First-principles data

| Formula | Space group | System | Method | Remark | Result |
|---|---|---|---|---|---|
| gaseous Ti(O)H⁻ | - | triplet, anion of: hydridooxotitanium | ωB97X-D3(BJ) | - | Ti-O internuclear distance 1.648 Å; Ti-H internuclear distance 1.866 Å; angle subtended at Ti by H and O 120 ° |
| isolated neutral Si–Hf atom pair | - | lowest-energy state found, with respect to the isolated atoms | scalar-relativistic MP2 | not checked against measurements; lacks spin-orbit coupling, which matters here | pair potential V(r) at r = 1.5 Å 11.73 eV; pair potential V(r) at r = 1.8 Å 0.967 eV |
| surface reaction CH$_{2}$CH_ads → CH$_{2}$_ads + CH_ads over Mo(110) | - | - | RPBE//rev-vdW-DF2 | not checked against measurements | energy of reaction with all species adsorbed separately -0.40 eV |
| amorphous In-Ga-Zn oxide (In:Ga:Zn = 2:2:1) | - | O atom (of a hydroxyl; neighbours Zn at 2.07 Å (which has 4 O), In at 2.22 Å (5 O), In at 2.32 Å (6 O); H at 0.969 Å; 0.97 Å from the defect) at interstitial H (charge -1; as a hydroxyl; nearest metals Zn at 2.4 Å, Zn at 2.5 Å, In at 2.8 Å, In at 2.9 Å and In at 2.9 Å) | r2SCAN ΔSCF | a learned potential made the glass; metals trap two of the electrons, and in HSE06 such forms are almost never as stable as charge +1; includes a lasting rearrangement of the glass; without the cell's charged background, about 0.2 eV higher per unit of positive charge | ΔBE(O 1s) relative to the O mean in the defect-free film 0.97 eV |
| hafnium oxide | P2$_{1}$/c, no. 14 | shear along [$\bar{1}$00] on (011) with the remaining stresses relaxed, baddeleyite cell with a < b < c and β = 100° | r²SCAN | - | min. optical phonon freq. (Γ point, 15.8% shear strain, imaginary if < 0) 1.78 THz |
| Si(111) with a full layer of H, one on each top Si atom | - | etch step (*Si)3SiH + HF(g) + H2O(g) → (*Si)2SiHF + *SiH + H2O(g) (HF breaking the Si-Si back bond, with H2O as the proton's relay), surface area of 1.15 nm² per cell | r2SCAN+rVV10 | - | ZPE(TS) − ZPE(adsorbed state) -0.11 eV; zero-point energy correction to the transition-state energy, relative to the separated reactants 0.04 eV; ZPE correction to ΔE$_{coads}$ of both molecules before reaction 0.15 eV; zero-point vibrational energy correction to the overall reaction energy, separated reactants to separated products 0.04 eV |
| Ru→Rh substitution (Ru in place of Rh) at the Σ3 (112)[1$\bar{1}$0] symmetric tilt GB in CsCl-structure RhAl | - | Rh-site substitution at the site of greatest compression, GB area per solute 0.87 nm² | r²SCAN | not checked against measurements | energy change on moving the solute from a substitutional site in bulk RhAl to the segregation site 0.16 eV |
| fragmentation of adsorbed SiCl$_{2}$CH$_{3}$ into CH$_{3}$ and SiCl$_{2}$ adspecies on Si-terminated CoSi$_{2}$(111) | - | - | rev-vdW-DF2 | not checked against measurements | energy of reaction with all species adsorbed separately 0.14 eV |
| gaseous BH3(OH2)⁻ | - | doublet, in loosely held pieces, anion of: aquatrihydridoboron | ωB97X-D3(BJ) | the ion is at best metastable | distance between the closest pair of boron and hydrogen atoms 1.212 Å; B-O internuclear distance 3.260 Å |
| one S atom on free-standing pristine monolayer 1H-WS2 | - | where it lands | r2SCAN+rVV10 | - | harmonic frequency of the adsorbate's highest mode (frozen substrate) 451 cm⁻¹; 2nd highest harmonic wavenumber of the guest with the sheet frozen 116 cm⁻¹; 3rd highest harmonic wavenumber of the guest with the sheet frozen 114 cm⁻¹ |
| reaction TiF4* + SiI3* → TiF3* + SiFI3* on Si-terminated C49-TiSi2(021) (axes a < c < b) | - | - | RPBE//rev-vdW-DF2 | the surface itself rearranges; an adsorbate has partly split; further bonds break past the saddle | E$_{TS}$ − E$_{IS}$, with the reactants adsorbed separately as the initial state 0.44 eV |
| H interstitial near the interfaces of a ZrO$_{2}$/SiO$_{2}$/Si(001) gate stack | - | 1.0 Å into the Si from interface 1, the upper (001) face of Si against SiO2, bonded to 2 Si at charge +1, bonded to 1 Zr at charge -1, Fermi level at the VBM of Si, against H2 molecules | r²SCAN | one site in one model; not checked against measurements | E$_{form}$(q = +1) 0.72 eV |
| bare Pt(111) | - | aniline adsorbed, 1.07 nm² cell | r2SCAN+rVV10 | its electronic state is in doubt | shortest adsorbate–surface C–Pt distance (C of the adsorbate, Pt of the surface) 2.14 Å; max. intramolecular C-C elongation (adsorbed vs. gas phase) 7 %; net Bader charge on the adsorbed molecule 0.30 e |
| wurtzite GaN co-doped with Ca (25% of cation sites) and Ge (25% of cation sites) | - | unstressed, disorder represented by a single Ga$_{24}$Ca$_{12}$Ge$_{12}$N$_{48}$ quasirandom cell | r²SCAN | not checked against measurements | k$_{t}$^2 4.1 % |
| reactant complex of the gas-phase protolysis WH2Cp2 + HI → WHCp2I + H2 | - | spin singlet | PBE0-D3(BJ)//ωB97X-D3(BJ) | not checked against measurements | relative enthalpy at 298 K (vs. separated reactants) -39.2 kJ mol⁻¹ |
| amorphous In-Ga-Zn oxide (In:Ga:Zn = 5:1:3) | - | In atom (bonded to 6 O; 3.84 Å from the defect) at an O vacancy holding one H (charge -1; as H on metal; the missing O was bonded to 1 Ga and 2 Zn; nearest metals In at 1.6 Å, In at 1.8 Å, Zn at 1.9 Å, Zn at 3.5 Å and In at 3.6 Å) | LAK on r2SCAN geometries | such values missed their lab check, which had only other elements; a learned potential made the glass; it may ionize in a larger cell; metals trap two of the electrons, and in HSE06 such forms are almost never as stable as charge +1 | indium-115 quadrupolar coupling C_Q -203 MHz |
| gas-phase dissociative ionization e⁻ + Ta(NtBu)H2 → Ta(NtBu)H⁺ + H + 2 e⁻ | - | - | CCSD(T)//ωB97X-D3(BJ) | not checked against measurements | thermochemical threshold E$_{th}$(0 K) 9.85 eV |
| a-Al$_{2}$O$_{3}$ (7.2 OH/nm²) | - | C atom (bonded to 3 H and C) of intact adsorbed BuOH, areal coverage of 0.90 per square nanometer | r2SCAN ΔSCF on r2SCAN+rVV10 geometries | not checked against measurements; one small patch, and a learned potential made the glass; the surface is metastable, as it has a lower form | core-level C 1s binding-energy shift (relative to C bonded to 3 H and C in gaseous BuOH) -0.33 eV; initial-state part of the C 1s shift (relative to C bonded to 3 H and C in gaseous BuOH) 0.56 eV; final-state (screening) part of the C 1s shift (relative to C bonded to 3 H and C in gaseous BuOH) -0.89 eV |
| α-gallium oxide | - | indium at the gallium position, uncharged defects at 1E20/cm3, mean over crystal directions | HSE06 (partly with r2SCAN force constants) + T-matrix and Boltzmann transport | the same calculation in r2SCAN missed its lab check | lattice thermal conductivity κ$_{L}$ at room temperature for a boundary mean free path of 20 nm 5.51 W/m-K; lattice thermal conductivity κ$_{L}$ at room temperature for a boundary mean free path of 100 nm 8.29 W/m-K; lattice thermal conductivity κ$_{L}$ at room temperature for a boundary mean free path of 1000 nm 11.9 W/m-K |
| SiO$_{2}$ in a low-density amorphous state | - | one Cl2 molecule, most favorable site in one cell, center to nearest glass atom 3.52 Å before insertion, shortest contact after insertion 2.91 Å for Cl–O | r2SCAN+rVV10 | not checked against measurements; the glass is a bond-switching model | solution energy E$_{sol}$ (gas-phase reference, negative = bound) -0.52 eV; zero-point correction to the dissolution energy 0.02 eV |
| amorphous InGaZnO$_{4}$ (a-InGaZnO$_{4}$) | - | O atom (bonded to 1 In, 2 Ga and 1 Zn; 3.53 Å from the defect) at an O vacancy holding one H (charge -1; as H on metal; the missing O was bonded to 3 In and 1 Ga; nearest metals In at 1.6 Å, In at 1.8 Å, In at 2.2 Å, Zn at 3.5 Å and Ga at 3.6 Å) | r²SCAN | such values missed their lab check; a learned potential made the glass; metals trap two of the electrons, and in HSE06 such forms are almost never as stable as charge +1 | ¹⁷O QCC (C_Q) -2.40 MHz; η (EFG) 0.77 |
| reaction [In(NH$_{3}$)$_{3}$(H$_{2}$O)$_{3}$]³⁺ ⇌ [In(NH$_{3}$)$_{3}$(OH)(H$_{2}$O)$_{2}$]²⁺ + H⁺ in aqueous solution | - | - | ωB97M-V/SMD//B3LYP-D4 with 12 explicit outer waters plus a DLPNO-CCSD(T) correction found without them | the same calculation in ωB97M-V/SMD missed its lab check; the method's mean absolute error on like measurements is 1.9 log units | acid dissociation constant (pKa) at 25 °C 3.2 |
| zinc oxide | P6$_{3}$mc, no. 186 | wurtzite phase, under uniaxial tensile stress in the [10$\bar{1}$0] direction | r²SCAN | - | minimum acoustic wave modulus ρv_min² (13.8% strain in tension) 14.4 GPa |
| isolated neutral S–Cl atom pair | - | classical trajectories on the repulsive branch of the lowest potential curve found, at the stated c.m. energy | scalar-relativistic PBE0 | not checked against measurements | transport cross section at 100 eV 3.25 Å²; transport cross section at 300 eV 1.84 Å²; transport cross section at 1000 eV 0.799 Å²; transport cross section at 3000 eV 0.342 Å² |